At the r2SCAN+rVV10 level, ScCoBC (Pmm2) shows a DOS within ~0.4 eV of E_F of 0.513 states/eV per atom.
According to DFT (LDA), Ag₄Cu₅ (I4/mmm) has a DOS within ~0.2 eV of E_F of 0.311 states/eV per atom.
At the DFT (LDA) level, Sn4GeSiC2 (Pm) (+4.5% uniaxial strain along [100]) shows a DOS within ~0.2 eV of E_F of 0.245 states/eV per atom.
At the r2SCAN+rVV10 level, NaCl-type ZrS shows a DOS within ~0.2 eV of E_F of 0.640 states/eV per atom and a Fermi velocity averaged over the Fermi surface of 7.998 10⁵ m/s.
At the DFT-PBEsol level, Rb4CdAs2 (R-3m) (on the lattice of K4CdAs2) shows a θ_D from the mean sound velocity of 139.8 K.
At the MACE-MPA-0+D3(BJ) (machine-learned potential) level, VSn₂Pt₂S₁₀ (P-3m1) shows a ΔH_f of -0.54 eV atom⁻¹.
According to TASK, BeHg₃Te₃S (R3m) has a hole effective mass m_h* harmonically averaged over directions of 0.185 mₑ.
According to PET-OMAD-S (machine-learned potential), Ba4Mg3Li (P4/mmm) has an elastic stiffness coefficient c44 of 12.55 GPa and a polycrystalline Poisson's ratio ν (Hill average) of 0.243.
According to DFT-PBEsol, BaSr₂Sc₄O₉ (R-3m) has a bulk elastic modulus of 128 GPa.
At the DFT-PBEsol level, Hg₂MgTe₃ (I4/mmm) shows a DOS within ~0.2 eV of E_F of 0.378 states/eV per atom, an isotropic shear modulus μ (Hill approximation) of 22.45 GPa, an aggregate Young's modulus Y (VRH) of 59.15 GPa, an elastic stiffness coefficient c11 of 91.59 GPa, an elastic stiffness coefficient c12 of 53.88 GPa and an elastic stiffness coefficient c13 of 31.02 GPa.
According to PET-OMat-S (machine-learned potential), Co3Ni2Cu2 (R3m) (at 3 GPa) has a V/N of 10.9 Å^3/atom.
According to rVV10, C31H19N3 (Cc) has a shortest N nearest-neighbour distance of 1.165 Å and a first-shell N bond distance (max.) of 1.418 Å.
According to DFT-r2SCAN, Cu8Sn3 (C2/m) has a ΔH_f of 0.10 eV atom⁻¹.
At the r2SCAN+D4+SOC level, In3Se4 (R-3m) (-3.6% uniaxial strain along [1-100]) shows a DOS within ~0.2 eV of E_F of 0.158 states/eV per atom.
At the PET-OMat-S (machine-learned potential) level, GaAl₂Bi₃ (P3m1) shows a ΔH_f of 0.09 eV atom⁻¹.
According to rev-vdW-DF2, W2As2Se (R-3m) has a computed band gap of 0.00 eV.
At the DFT-r2SCAN level, CoNi4Al5 (P3m1) (-3.6% biaxial strain in the (0001) plane) shows a DOS within ~0.2 eV of E_F of 0.586 states/eV per atom, a spin polarization ratio near the Fermi energy of -21.80 % and a maximum site-projected spin moment of 1.479 μ_B.
According to DFT-r2SCAN, Sr₂CuP₂O₈ (C2/m) (remark: doubtful: two programs disagree under PBEsol) has a magnetization M of 0.08 μB per atom.
According to rev-vdW-DF2, MgCu₂ZnO₄ (Pmm2) (keeping the MgSn₂ZnO₄ lattice) has a magnetization M of 0.12 μB per atom.
According to MACE-MPA-0 (machine-learned potential), WPd₈ (I4/mmm) (shear strain of +2.4% between the [100] and [001] directions) has a total energy per atom referenced to zero strain of 2.611 meV/atom and a σ_shear of 2.269 GPa.
At the rVV10 level, Sb₂Se₂Te (R-3m) ([0001] axis strained uniaxially by +2%) shows a computed smallest direct gap of 0.205 eV.
At the DFT-PBEsol level, Pd4Ag3Al (I4/mmm) shows a lowest zone-center optical phonon frequency (negative if imaginary) of 100.7 cm-1.
At the DFT-r2SCAN level, Na₄WO₅ (I4) shows a V/N of 12.4 Å^3/atom.
According to AM05, Pt₄Ag₃Sn (I4/mmm) ((110) biaxial strain, ε = -2.4%) (remark: doubtful: the k-mesh, or the interpolation on it, may be too coarse) has a DOS within ~0.2 eV of E_F of 0.349 states/eV per atom.